| Compound | Space group | System | Functional | Remark | Result |
|---|---|---|---|---|---|
| Ge3Si5 | Cm | -1.5% uniaxial strain along [100] | Tersoff (force field) | - | energy relative to the unstrained cell 2.361 meV/atom; uniaxial stress, positive in tension -2.404 GPa |
| Sn$_5$Si$_3$ | #8 | +0.75% shear strain between [010] and [001] | optB88-vdW | - | energy relative to the unstrained cell 0.152 meV/atom; shear stress 0.219 GPa |
| 4H-SiC | #186 | -0.8% biaxial strain in the (11-20) plane | EDIP (force field) | - | energy relative to the unstrained cell 2.031 meV/atom; mean in-plane stress, positive in tension -3.952 GPa |
| La$_2$Ir$_2$Ga$_3$Sb$_3$ | #8 | +2% biaxial strain in the (001) plane, other dimensions held | PET-MAD-S 1.6 (machine-learned potential) | - | energy relative to the unstrained cell 10.78 meV/atom; mean in-plane stress, positive in tension 3.611 GPa |
| Pb$_2$Bi$_2$Se$_5$ | #164 | +2% biaxial strain in the (0001) plane, other dimensions held | GFN1-xTB (tight binding) | - | energy relative to the unstrained cell 7.785 meV/atom; mean in-plane stress, positive in tension 2.235 GPa |
| zinc-blende SnC | - | -0.8% uniaxial strain along [110] | GGA-PBEsol | - | energy relative to the unstrained cell 0.798 meV/atom |
| PdAg2ZnAl4 | Amm2 | +1.6% biaxial strain in the (010) plane, other dimensions held | WC | doubtful | energy relative to the unstrained cell 6.326 meV/atom |
| MoCSi | #107 | +1% biaxial strain in the (001) plane | GGA-PBEsol | doubtful | energy relative to the unstrained cell 2.503 meV/atom |